Computed values

formula  space group  system  method  remark  result
cubic yttrium oxide  Ia$\bar{3}$  pair made of Si substituting for Y and a missing Y atom (Si$_{\mathrm{Y}}$–v$_{\mathrm{Y}}$), charge -2, C1 symmetry, local vibrational mode: the highest of 4, mainly a stretch of O-Si  PBEsol at r²SCAN's lattice  its lab check passed, but had no case like this  wave number within the harmonic approximation 841 1/cm
reaction Co(CH2CHCH2)(CO)3* → Co(CH2CHCH2)(CO)2* + CO* on Co/Si-terminated CoSi(100) precovered with 3.8 CO per nm²  -  supercell area of 1.56 nm²  harmonic transition-state theory on RPBE//rev-vdW-DF2  the barrier may be too high, as the path starts above the reactants' lowest state; an earlier saddle may be higher  log10 k$_f$(200 °C) in s⁻¹ 13.0; log10 k$_f$(300 °C) in s⁻¹ 13.1; log10 k$_f$(400 °C) in s⁻¹ 13.1; log10 of the reactive sticking coefficient at 300 °C, neglecting site blocking by the layer -8.0
gas-phase dissociative ionization e⁻ + W(OMe)4 → W(OMe)3 + OCH3⁺ (rearranged) + 2 e⁻  -  -  B2GP-PLYP-D3(BJ)//ωB97X-D3(BJ)  not checked against measurements  0 K thermochemical threshold energy 11.42 eV
bare cubic TaN(100), distorted  -  surface Ta atom (bonded to H and 5 N; 0.5 Å below the adsorbate-free surface's top heavy atom) beside reacted SiHMe3 (split into C3H9Si (on N) and H (on Ta)), coverage 0.65 per nm²  RPBE ΔSCF on r²SCAN+rVV10 geometries  its lab check passed, but had no case like this; the thin slab distorts; the surface is metastable, as it has a lower form; the slab is probably too thin, so it may be 0.4 eV off; its calibration, in a metal, may not carry over; other products may be lower  Ta 4f7/2 core-electron binding energy (CEBE) from E$_F$ on a scale anchored to one measured line 23.47 eV